- m-hafnium(IV) oxide, pair made of C at the O position and S at the O position, q = 0, 3-fold and 4-fold coordinated O sites, host O–Hf bond lengths 2.04–2.14 Å and 2.14–2.25 Å, respectively: r²SCAN Bader charge of one Hf atom 2.1 Å from the defect center 2.48 e, Bader charge of one O atom 2.4 Å from the defect center -1.34 e, Bader charge of one O atom 2.6 Å from the defect center -1.30 e, Bader charge of one Hf atom 2.6 Å from the defect center 2.55 e, Bader charge of one O atom 2.7 Å from the defect center -1.29 e, Hf Bader charge averaged over 2 atoms located 2.7 Å from the center of the defect 2.55 e